Calculated properties

1. amorphous form of InGaZnO4, Zn atom (bonded to 4 O at 1.92 to 2.02 Å), quenched, defect-free, sample ID 4: r2SCAN with semicore states (remark: such values missed their lab check; a learned potential made the glass) ⁶⁷Zn quadrupolar coupling constant C_Q 19.4 MHz